Computed values

Calculations on VSCl in C2/m with MVS yield a DOS within ~0.2 eV of E_F of 0.664 states/eV per atom. Calculations on Ni3HgAl2 in P4/mmm (on the lattice of Ni3ZnAl2) with HSE06 yield a DOS within ~0.2 eV of E_F of 0.276 states/eV per atom. Calculations on AgCo in P4/mmm with LDA yield a DOS within ~0.2 eV of E_F of 1.370 states/eV per atom, an average electron speed at the Fermi level of 2.596 10⁵ m/s, a spin polarisation of the electronic states near the Fermi level of -78.77 % and a largest single-site spin moment (m_max) of 1.707 μ_B. With SCAN+rVV10, we obtain for 1T-VS2 in P-3m1 (at 1.5 GPa) a DOS within ~0.2 eV of E_F of 0.703 states/eV per atom and an average electron speed at the Fermi level of 3.257 10⁵ m/s. With LDA, we obtain for NaGeO in I4/mmm a DOS within ~0.2 eV of E_F of 0.253 states/eV per atom. With PBEsol, we obtain for W2Mo5 in I4/mmm a DOS within ~0.2 eV of E_F of 0.587 states/eV per atom, a shear modulus (VRH average) of 134.3 GPa, a Hill Young's modulus E_H of 349.6 GPa, a C11 of 510.0 GPa, a C12 of 184.9 GPa and a C13 of 183.9 GPa. With PBEsol, we obtain for TbPd4Au in F-43m a DOS within ~0.2 eV of E_F of 1.741 states/eV per atom, a spin polarisation of the electronic states near the Fermi level of -67.66 % and a largest single-site spin moment (m_max) of 5.848 μ_B. Calculations on MnFe2PtPd2 in C2/m (on the lattice of MnFe2PtNi2) with r²SCAN-L yield a DOS within ~0.2 eV of E_F of 0.633 states/eV per atom, a spin polarisation of the electronic states near the Fermi level of -13.19 % and a largest single-site spin moment (m_max) of 3.443 μ_B. Calculations on CdAl2C in P6_3/mmc (on the lattice of GaAl2C) with r²SCAN+D4 yield a DOS within ~0.2 eV of E_F of 0.298 states/eV per atom. Calculations on PbSnZn2S4 in R3m with HSE06 yield a DOS within ~0.2 eV of E_F of 0.022 states/eV per atom. With rev-vdW-DF2, we obtain for MgPt4PdSb in P4/mmm (-1.5% biaxial strain in the (001) plane) a DOS within ~0.2 eV of E_F of 0.364 states/eV per atom. With r²SCAN+SOC, we obtain for SrAu2Zn2 in P4/nmm (remark: doubtful) a DOS within ~0.2 eV of E_F of 0.439 states/eV per atom. With HSE06, we obtain for Cu3HgTe4 in P-43m a DOS within ~0.2 eV of E_F of 0.408 states/eV per atom. With PBEsol, we obtain for RuNiCu in Imm2 (+2.4% uniaxial strain along [010]) a DOS within ~0.2 eV of E_F of 1.562 states/eV per atom, an average electron speed at the Fermi level of 2.049 10⁵ m/s, an E_strained − E_unstrained of 2.542 meV atom⁻¹ and a uniaxial stress σ (positive in tension) of 2.914 GPa. With HSE06, we obtain for titanium ditelluride in P6_3mc a DOS within ~0.2 eV of E_F of 0.286 states/eV per atom. With r2SCAN, we obtain for Ta2Ru5Co in P4/mmm (-1.5% biaxial strain in the (100) plane) a DOS within ~0.2 eV of E_F of 1.071 states/eV per atom, an E_strained − E_unstrained of 7.775 meV atom⁻¹ and an average in-plane stress (tensile positive) of -5.630 GPa.